Calculated properties

| Crystal | Space group | System | Functional | Remark | Result |
|---|---|---|---|---|---|
| tetragonal AlCrF6 | P4/mmm, tetragonal | spin-parallel state | DD-RSH-CAM | - | theoretical VBM–CBM gap 11.38 eV |
| rhombohedral PtRaCl6 | R-3m, rhombohedral | under biaxial strain of +0.75% in the (0001) plane | HSE06 hybrid DFT | - | volume 28.0 A^3/atom |
| Ag8In3Bi | R3m | - | r2SCAN+SOC | - | enthalpy of formation 0.05 eV/atom |
| rhombohedral Hg4Mg3Se2Te5 | R3m, rhombohedral | ε_[0001] = +1.6%, uniaxial | r2SCAN meta-GGA | - | strain energy 1.379 meV atom⁻¹; uniaxial stress σ (positive in tension) 0.862 GPa |
| Ca2SnPbAsP | P4mm | +1% biaxial strain in the (001) plane | HISS | - | volume 27.6 A^3/atom |
| monoclinic Au2ClF3 | C2, monoclinic | C2 atomic arrangement with 38% mixed pairs | r2SCAN+D3(BJ) | doubtful: it includes the strain energy of another functional's geometry | E − E(C2 order, 50% unlike pairs) 2.157 meV atom⁻¹ |
| tetragonal ordered InP0.875Sb0.125 | P-4m2, tetragonal | - | r2SCAN meta-GGA | - | shear sound speed (polycrystalline) 2.579 km s⁻¹; Debye temperature from elastic wave velocities 286.1 K |
| monoclinic VSSe | Cm, monoclinic | in the MoSSe lattice | DFT-LDA | - | net magnetization 0.18 μB per atom |
| rhombohedral AlCrGaInO6 | R3, rhombohedral | 120° spiral magnetic order | DFT (PBEsol) | - | theoretical VBM–CBM gap 1.28 eV |
| monoclinic ordered Hf0.8Zr0.2S2 | C2/m, monoclinic | - | B3PW91 | - | theoretical direct gap E_g,dir 2.185 eV |
| tetragonal Cu2Hf2GeSiAs2 | P-4m2, tetragonal | - | AM05 | - | enthalpy of formation -0.60 eV/atom |
| hexagonal Al3AuIn3Ge2 | P-62m, hexagonal | under biaxial strain of -1.2% in the (10-10) plane | r2SCAN+SOC | doubtful | DOS near E_F (about ±0.2 eV) 0.318 states/eV per atom |